formula, method, remark, n-type SBH [eV], p-type SBH [eV]
B₆As(101̄1) [R3̄m] contacted by Mo₂N(101) [I4₁/amd], r2SCAN+rVV10 with HSE06 band edges, this method failed a lab check: a barrier's change between two metals on one substrate, 1.44, 1.95